Simulation summary

Meep, on r2SCAN gives Ti5Re4Cu (P4/mmm, #123) (gap: HSE06, wavelength: 365, period: 100, width: 30, height: 200) a wire-grid polarizer extinction ratio at 365 nm of 65.0 dB and a transmission of the wire grid at 365 nm of 52 %.
Meep, on r2SCAN gives Ru2FeSi (Fm-3m, #225) a wire-grid polarizer extinction ratio at 365 nm of 34.8 dB and a transmission of the wire grid at 365 nm of 67 %.
Meep, on r2SCAN+D4 gives Bi2TeSe5 (Cmcm, #63) a wire-grid polarizer extinction ratio at 365 nm of 26.6 dB and a transmission of the wire grid at 365 nm of 65 %.
Meep, on r2SCAN predicts that PbTe2 (R-3m, #166) has a wire-grid polarizer extinction ratio at 365 nm of 24.6 dB and a transmission of the wire grid at 365 nm of 65 %.
Meep, on r2SCAN gives MnRh4Zn3 (Pmmm, #47) a wire-grid polarizer extinction ratio at 365 nm of 28.0 dB and a transmission of the wire grid at 365 nm of 67 %.
Meep, on r2SCAN+rVV10 gives vanadium diselenide (VSe2) (P-6m2, #187) (gap: own, wavelength: 365, period: 100, width: 30, height: 150) a wire-grid polarizer extinction ratio at 365 nm of 41.3 dB and a transmission of the wire grid at 365 nm of 61 %.
Meep, on r2SCAN predicts that Fe5Ge (P-3m1) has a wire-grid polarizer extinction ratio at 365 nm of 32.1 dB and a transmission of the wire grid at 365 nm of 66 %.
Meep, on r2SCAN predicts that SrZn2Sn2 (P21/m) has a wire-grid polarizer extinction ratio at 365 nm of 33.1 dB and a transmission of the wire grid at 365 nm of 70 %.
Meep, on r2SCAN predicts that FeCo5Ga2 (I4/mmm, #139) has a wire-grid polarizer extinction ratio at 365 nm of 24.1 dB and a transmission of the wire grid at 365 nm of 65 %.
Meep, on r2SCAN gives ScAu2 (I4/mmm) a wire-grid polarizer extinction ratio at 365 nm of 22.4 dB and a transmission of the wire grid at 365 nm of 66 %.
Meep, on r2SCAN predicts that MnAl2Si (P42/mnm, #136) (gap: own, wavelength: 365, period: 100, width: 30, height: 250) (remark: a lower bound) has a wire-grid polarizer extinction ratio at 365 nm of 66.2 dB.
Meep, on r2SCAN predicts that Nd2Rh4Sn3 (Cmce, #64) has a wire-grid polarizer extinction ratio at 365 nm of 26.8 dB and a transmission of the wire grid at 365 nm of 65 %.
Meep, on r2SCAN predicts that HfTaC2 (R-3m, #166) has a wire-grid polarizer extinction ratio at 365 nm of 27.9 dB and a transmission of the wire grid at 365 nm of 66 %.
Meep, on r2SCAN gives Hf4N3 (R3m, #160) a wire-grid polarizer extinction ratio at 365 nm of 17.9 dB and a transmission of the wire grid at 365 nm of 64 %.
Meep, on r2SCAN+rVV10 with the gap of HSE06 gives rock-salt praseodymium nitride a wire-grid polarizer extinction ratio at 365 nm of 12.2 dB and a transmission of the wire grid at 365 nm of 72 %.
Meep, on r2SCAN+rVV10 predicts that Y3HgTe2 (Immm, #71) has a wire-grid polarizer extinction ratio at 365 nm of 20.1 dB and a transmission of the wire grid at 365 nm of 66 %.